DFT results

amorphous Al3O3N, Al vacancy, mean over sites / HSE06 (remark: this method failed its lab check in oxides; a learned potential made the glass) / U_eff = E(q+1) + E(q−1) − 2E(q) at q = -2: 0.64 eV